Simulation summary

## bare Ag(111), ordered monolayer of the alkyne C20H38 (R-C≡CH → RCC* + ½ H2, R = octadecyl), 4.63 molecules per nm², 1 per cell
rev-vdW-DF2 results
n(gauche) for the tail bonds: 0 per cell
average number of bonds anchoring the adsorbate to the surface: 3 per molecule
avg. bond length, adsorbate C to substrate Ag: 2.30 angstrom